Computed values

tetragonal VW2Cr (P4/mmm, tetragonal); DFT-r2SCAN (remark: metallic, and in good metals electrons carry most of the heat); B/G: 2.33; longitudinal speed of sound: 5.62 km/s; transverse acoustic velocity: 2.94 km/s; v_m: 3.29 km/s; Θ_D: 406 K; κ_min: 1.1 W/(m·K)